First-principles data

r2SCAN meta-GGA predicts that antipolar orthorhombic (Pbca) HfO2 with La on 6.25% of the cation sites and P on 6.25% of the cation sites (stress-free, one quasi-random Hf28La2P2O64 cell) (remark: not checked against measurements) has a shortest edge of the pseudocubic cell of 5.105 Å, a middle edge of the pseudocubic cell of 5.122 Å and a longest edge of the pseudocubic cell of 5.258 Å.

r²SCAN+rVV10 gives Hf₀.₅Zr₀.₅O₂ + 6.25 at.% Ge + 6.25 at.% Ce (cation basis), orthorhombic Pbca, antipolar (zero external stress, random alloy modelled by one Hf₁₄Zr₁₄Ge₂Ce₂O₆₄ SQS) (remark: not checked against measurements) a shortest edge of the pseudocubic cell of 5.030 Å, a middle edge of the pseudocubic cell of 5.076 Å and a longest edge of the pseudocubic cell of 5.231 Å.

HSE06 hybrid DFT predicts that monoclinic (P21/c) Hf₀.₅Zr₀.₅O₂ with Gd on 6.25% and Si on 3.12% of cation sites and compensating vacancies on 1.56% of O sites (zero external stress, random alloy modelled by one Zr₁₅Hf₁₄Gd₂SiO₆₃ SQS) (remark: not checked against measurements) has a shortest edge of the pseudocubic cell of 5.175 Å, a middle edge of the pseudocubic cell of 5.194 Å and a longest edge of the pseudocubic cell of 5.348 Å.

r²SCAN+rVV10 gives antipolar Pbca HfO₂ with a cation-site Sr fraction of 3.12% and O-site vacancy fractions of 1.56% compensating plus 1.56% uncompensated (zero external stress, random alloy modelled by one Hf₃₁SrO₆₂ SQS) (remark: not checked against measurements) a shortest edge of the pseudocubic cell of 4.996 Å, a middle edge of the pseudocubic cell of 5.072 Å and a longest edge of the pseudocubic cell of 5.234 Å.